First-principles data

PBEsol on rescaled r2SCAN geometries gives an unsupported 0.73-nm-thick nanosheet with (111) faces, made of Mo in Im-3m, no. 229 (8 monolayers, 300 K, transport along [1-21]) (remark: not checked against measurements) a ballistic conductance per width (Fermi level shifted by -0.2 eV) of 7.51 G₀/nm, a ballistic conductance per width (Fermi level shifted by -0.1 eV) of 7.31 G₀/nm, a ballistic conductance per width (Fermi level shifted by +0.1 eV) of 4.80 G₀/nm and a ballistic conductance per width (Fermi level shifted by +0.2 eV) of 4.89 G₀/nm.
r2SCAN predicts that a free-standing 0.62 nm thick (111) film of Cu in Fm-3m (3 atomic layers, with 9 O atoms/nm² adsorbed in an ordered layer on the top face, 300 K, current along [1-21]) (remark: not checked against measurements; magnetic here, unlike the bulk, perhaps spuriously; functionals differ widely on its moments) has a ballistic conductance per width of 6.50 G₀/nm, a ballistic conductance per cross-sectional area of 0.813 ×10¹⁵ S/m², a ratio to the bulk's ballistic conductance per area of 0.721, a ratio to the bulk's conductivity (at the same constant relaxation time) of 0.441, a share of the ballistic conductance in the majority spin channel of 58 % and a ratio to the clean film's ballistic conductance (along the same crystal direction) of 0.683.